Calculated properties

## (0001)-oriented rhombohedral Ta2CSe surface (R-3m, no. 166)
r2SCAN results
γ_surf: 0.05 J m-2

## (021)-oriented monoclinic Hf3ZrO surface (Cm, no. 8)
r2SCAN results
γ_surf: 2.00 J m-2

## (10-12)-oriented hexagonal Pt3In2 surface (P6_3/mmc, no. 194)
r2SCAN results
γ_surf: 1.30 J m-2

## (11-20)-oriented trigonal Be6BN4 surface (P3m1, no. 156)
r2SCAN results
γ_surf: 1.45 J m-2

## In2AlBAs4 (I-4), (102) surface
r2SCAN results
γ_surf: 0.70 J m-2

## (110)-oriented orthorhombic perovskite cadmium hafnate surface
r2SCAN results
γ_surf: 1.38 J m-2

## (001)-oriented orthorhombic Li2Ca4SiTe3 surface (Pmmn, no. 59)
r2SCAN results
γ_surf: 0.55 J m-2

## (101)-oriented orthorhombic Tm2Ni3Si5 surface (Ibam, no. 72), spin-unpolarized
r2SCAN results
γ_surf: 1.49 J m-2

## orthorhombic lanthanum gadolinium oxide (LaGdO3) (Pnma, no. 62), (001)-oriented surface
r2SCAN results
γ_surf: 1.06 J m-2

## (131)-oriented orthorhombic BaSb2Te4 surface (Cmcm, no. 63)
r2SCAN+rVV10 results
γ_surf: 0.33 J m-2

## (311)-oriented cubic BeRh2O4 surface (Fd-3m, no. 227)
r2SCAN results
remark: may be polar
γ_surf: 1.76 J m-2

## orthorhombic sodium nitrate (NaNO3) (Pnma, no. 62), (102)-oriented surface
r2SCAN+rVV10 results
γ_surf: 0.27 J m-2